Computed values

Q: What does one-shot HSE06 on r2SCAN+rVV10 orbitals and geometries give for a Pca2_1 HfO2 (100) slab in vacuum (6 cation layers) (1×2 surface supercell, polar axis c, bare, 1 Zr on the Hf sublattice per 51 Å² cell, dopants in the outermost cation layer) (remark: the same calculation in r2SCAN+rVV10 missed its lab check)?
A: The segregation energy from the film's middle (negative if favorable) is -0.107 eV per Zr.